monoclinic CrTaTe₄ (C2/m, no. 12) by r²SCAN+rVV10 => shortest Cr–Te distance 2.73 Å, shortest Ta–Te distance 2.77 Å
PdCuZnAl (P4mm) by r2SCAN meta-GGA => shortest Cu–Zn distance 2.55 Å, shortest Cu–Al distance 2.57 Å, shortest Pd–Al distance 2.58 Å